DFT results

Calculations on Ir4Ge3As2Se3 (P1) with r²SCAN+rVV10 yield a bulk elastic modulus of 157 GPa.
Calculations on LiMnF3 (P3c1) with r²SCAN+U yield a bulk elastic modulus of 47 GPa.
With r²SCAN+rVV10, we obtain for Hg3TeO6 (Ia-3d) a bulk elastic modulus of 87 GPa.
With r²SCAN+rVV10, we obtain for TlSbSiO5 (R-3) a bulk elastic modulus of 47 GPa.